Simulation summary

With PBEsol+U, we obtain for a neutral Li interstitial in BaCuO6I (space group P312) (54-atom cell) a M_tot per cell of 11 μ_B and a maximum site-projected spin moment of 0.873 μ_B.
Calculations on a neutral In vacancy (site 6 of 7) in In7GaTe2Se6 (space group P3m1) (48-atom cell) with DD-RSH-CAM (remark: doubtful: the step to a band edge, which was taken from another method's bands, may not hold here) yield a calculated E_LUMO − E_HOMO of 0.000 eV.